DFT results

Sn$_{3}$TiSb$_{5}$ (space group P$\bar{6}$2m) / r2SCAN+rVV10 / calculated bandgap 0.00 eV
Ga$_{2}$ZnO$_{2}$ (space group P$\bar{1}$) / r2SCAN / V/N 14.3 Å³ per atom
Ni11IrTa6Te12 (space group Cm) / r2SCAN+rVV10 / ΔH$_{f}$ -0.39 eV atom⁻¹
Mn$_{5}$Ta$_{4}$Zr (space group R$\bar{3}$m), (10$\bar{1}$4) facet, spin-unpolarized / r2SCAN / work function Φ 4.07 eV
Au$_{5}$Ti$_{3}$Sr (space group Cmcm) / r2SCAN / calculated density 11.50 g/cc / formation energy with respect to competing phases 201 meV/atom / cohesive energy per atom 4.04 eV atom⁻¹ / density of states at the Fermi level 0.68 per eV per atom
MgBeZrSiN4 (space group Pc) / HSE06 / calculated smallest direct band-gap energy E$_{g}$,dir 4.66 eV / calculated band gap with SOC 4.15 eV
Ca$_{4}$P$_{2}$Te (space group I$\bar{4}$2d) / HSE06 / calculated bandgap 2.41 eV
Heusler SnFeNi$_{2}$, (1 1 1) facet / r2SCAN / surface energy σ 1.68 J m⁻²
Sn$_{2}$Ga$_{2}$O$_{3}$ (space group P2/m) / r2SCAN+rVV10 / V/N 15.8 Å³ per atom
Os$_{3}$Ti$_{4}$Sr$_{8}$LiO$_{24}$ (space group Pm$\bar{3}$m) / r2SCAN+U / V/N 12.1 Å³ per atom
SrCu4O3 (space group I-4) / r2SCAN / net magnetic moment μ 0.00 μ_B/atom
ZrRhTe$_{4}$ (space group P6$_{3}$/mmc) / r2SCAN+rVV10 / net magnetic moment μ 0.00 μ_B/atom